MnIr3 in Pm-3m, (111) surface, 6.5 Å film by PBEsol -> surface energy γ 2.69 J m-2
tetragonal LaCoPdSb₂(110) in P4/nmm, film thickness 4.5 Å by PBEsol -> surface energy γ 0.95 J m-2
monoclinic CsAg₃Se₂(100) in C2/m, film thickness 22.8 Å by HSE06 -> surface energy γ 0.38 J m-2
tetragonal CaRhSb₂(100) in P4/nmm, film thickness 8.6 Å by PET-OMAD-S (machine-learned potential) -> surface energy γ 0.68 J m-2
trigonal Sc₂Hf₃N₄(101̄1) in P3̄m1, film thickness 10.8 Å by HSE06 (remark: doubtful: it includes the strain energy of another functional's geometry) -> surface energy γ 2.31 J m-2
rutile ruthenium dioxide(100), film thickness 8.9 Å by r2SCAN -> surface energy γ 1.74 J m-2
hexagonal MgYZn(101̄0) in P6̄2m, film thickness 19.3 Å by PET-OMAD-S (machine-learned potential) -> surface energy γ 1.16 J m-2
orthorhombic YScPd(001) in Pnma, film thickness 16.6 Å by MACE-MPA-0 (machine-learned potential) -> surface energy γ 0.98 J m-2
FePd3Cu in Cmcm, (001) surface, 7.7 Å film by vdW-DF-C09 (remark: doubtful: it includes the strain energy of another functional's geometry) -> surface energy γ 2.28 J m-2
orthorhombic HfSiC₂(010) in Pmc2₁, film thickness 18.6 Å by OFR2 (remark: doubtful: it includes the strain energy of another functional's geometry) -> surface energy γ 2.18 J m-2
AuAg4 in I4/mmm, (001) surface, 10.3 Å film by PBEsol -> surface energy γ 1.12 J m-2
hexagonal CeHg₃(0001) in P6₃/mmc, film thickness 7.4 Å by MACE-MPA-0 (machine-learned potential) -> surface energy γ 0.60 J m-2
monoclinic Ba₂Zr₃O₈(110) in C2/m, film thickness 11.5 Å by r2SCAN+rVV10 -> surface energy γ 1.03 J m-2
double perovskite Sr₂InNbO₆(010) in P2₁/c, film thickness 8.6 Å by r2SCAN+D3(BJ)-ATM (remark: doubtful: it includes the strain energy of another functional's geometry) -> surface energy γ 1.42 J m-2
tetragonal BaCuBi(110) in I4₁md, film thickness 6.6 Å by PBEsol -> surface energy γ 0.54 J m-2
monoclinic PdAu₃In₂(100) in C2/m, film thickness 5.9 Å by LDA (remark: doubtful: it includes the strain energy of another functional's geometry) -> surface energy γ 1.45 J m-2
orthorhombic CsO₂Cl(100) in Cmcm, film thickness 16.2 Å by PBEsol+D3 (remark: doubtful: it includes the strain energy of another functional's geometry) -> surface energy γ 0.37 J m-2
orthorhombic Hf₄RhPd(100) in Cmmm, film thickness 9.2 Å by HSE06 (remark: doubtful: it includes the strain energy of another functional's geometry) -> surface energy γ 1.89 J m-2
cubic TaRuFeAl(110) in F4̄3m, film thickness 8.5 Å by PET-OMat-S+D3(BJ) (machine-learned potential) -> surface energy γ 3.31 J m-2
cubic HfIrCoIn(110) in F4̄3m, film thickness 6.7 Å by PBEsol+SOC -> surface energy γ 1.86 J m-2
V4Rh4Co in I4/mmm, (001) surface, 7.3 Å film by HSE06 (remark: doubtful: it includes the strain energy of another functional's geometry) -> surface energy γ 2.93 J m-2
BaIr2Sn2 in I4/mmm, (100) surface, 6.7 Å film by optB88-vdW (remark: doubtful: it includes the strain energy of another functional's geometry) -> surface energy γ 1.27 J m-2
Cu2Al in Cmcm, (001) surface, 6.4 Å film by EAM (force field) -> surface energy γ 1.19 J m-2
orthorhombic Cs₂HgBr(001) in Cmcm, film thickness 10.3 Å by r2SCAN -> surface energy γ 0.18 J m-2
tetragonal TiTa(100) in P4/nmm, film thickness 4.9 Å by LDA (remark: doubtful: it includes the strain energy of another functional's geometry) -> surface energy γ 2.23 J m-2
CdHg2ZnS4 in I-42m, (100) surface, 8.6 Å film by r2SCAN -> surface energy γ 0.71 J m-2
BeP2 in C2/c, (001) surface, 7.5 Å film by PBEsol -> surface energy γ 1.46 J m-2
monoclinic FeNi₄Al(100) in C2/m, film thickness 11.4 Å by EAM (force field) -> surface energy γ 1.80 J m-2
orthorhombic BaBF₅(100) in Pmn2₁, film thickness 12.4 Å by PBEsol+D3 (remark: doubtful: it includes the strain energy of another functional's geometry) -> surface energy γ 0.55 J m-2
tetragonal Ca₂YZn₃(110) in P4/mmm, film thickness 7.6 Å by LDA (remark: doubtful: it includes the strain energy of another functional's geometry) -> surface energy γ 0.97 J m-2
triclinic zinc metatitanate(001) in P1̄, film thickness 10.0 Å by PBEsol -> surface energy γ 0.58 J m-2
tetragonal PtPb₂(100) in I4/mcm, film thickness 10.5 Å by HSE06 (remark: doubtful: it includes the strain energy of another functional's geometry) -> surface energy γ 0.38 J m-2